Within r²SCAN+rVV10, the band of the antisymmetric Ge-H stretch of GeH3 bonded to Ge (mixed with the antisymmetric Ge-H stretch of GeH3 bonded to Si; 2 modes per cell) at the reacting site after the step Ge2H6(g) → GeH3* + GeH3* (at neighbouring atoms of two dimers in one row (bare Si and bare Ge)) on otherwise hydrogen-saturated 2×1 silicon (001) surface (2.4 nm² cell) (remark: the product may have lower forms) is found to have a lowest harmonic frequency in the band of 2136 cm^-1, a maximum harmonic wavenumber among the band's modes of 2152 cm^-1, a harmonic wavenumber for polarization perpendicular to the surface of 2152 cm^-1 and a harmonic wavenumber for an electric field parallel to the surface of 2140 cm^-1.
Within r²SCAN, a Ga atom (bonded to 4 O; 3.71 Å from the defect) at interstitial H (charge +1; as a hydroxyl; nearest metals Ga at 2.4 Å, Zn at 2.5 Å, Zn at 2.8 Å, Zn at 2.9 Å and Zn at 2.9 Å) in a-In–Ga–Zn–O with cation ratio In:Ga:Zn = 1:3:2 (remark: such values missed their lab check; a learned potential made the glass) is found to have a ⁷¹Ga NMR quadrupolar coupling parameter C_Q of -11.2 MHz and an electric field gradient asymmetry parameter of 0.46.